DFT results

We ran LDA (VWN) on a (0001)-oriented film of Nb1 Ru3 (~9 Å thick, outermost Ru replaced by Pt) (remark: doubtful) and found that its density of states within about 0.2 eV of the Fermi energy is 0.722 states/eV per atom.
We ran HSE on a neutral La vacancy in LaAg6Al2 [P4/mmm] (36-atom cell) and found that its density of states within about 0.4 eV of the Fermi energy is 0.363 states/eV per atom.
When Ag1 Co2 Cu1(11-20) [R3m] (7.8 Å thick layer) is calculated with GGA-PBEsol, the surface energy is 1.7 J/m2.
When O1 S1 Si2 Sr6 [C2/m] is calculated with r²SCAN, the mean atomic volume is 30 Å³/atom.
When a neutral In vacancy (next to 3 In and 6 Ni) in In3 Ni5 Rh1 Sn3 [Pmm2] (simulation box of 24 atoms) is calculated with GGA-PBEsol, the density of states within about 0.4 eV of the Fermi energy is 0.535 states/eV per atom.
We ran optB88-vdW on Ca2 Pd6 Sb3(10-10) [P-62m] (6.6 Å thick layer) and found that its electron work function is 3.9 eV.
We ran GGA-PBEsol on Hf substituting for Ta (site 2 of 2) in ZrTiTa2Si8 [Pmm2] (1 in 8) and found that its substitution energy E_sub is -0.9 eV.
Experiment gives Ga0.8Al0.2As (alloy, F-43m) a band gap of 1.76 eV (film, low temperature, -400 mV bias, photocurrent onset). When ordered Ga0.8Al0.2As(1 0 0) [I-4] (13.5 Å thick layer) is calculated with r²SCAN, the theoretical Eg^dir is 1.266 eV.